amorphous InGaZnO4 quenched at 3 K/ps, O atom (of a hydroxyl; neighbours Ga at 1.85 Å (which has 4 O), Ga at 2.14 Å (5 O); H at 0.992 Å; 0.99 Å from the defect) at interstitial H (charge +1; as a hydroxyl; nearest metals Ga at 2.3 Å, Ga at 2.6 Å, In at 2.8 Å, In at 3.1 Å and In at 3.1 Å); HSE06 ΔSCF on r2SCAN geometries (remark: a learned potential made the glass; without the cell's charged background, about 0.2 eV higher per unit of positive charge); core-level O 1s binding-energy shift (relative to its element's mean in the defect-free film): 1.45 eV